Simulation summary

When HfN2STi in #107 is calculated with PBEsol, the theoretical bandgap is 0.61 eV.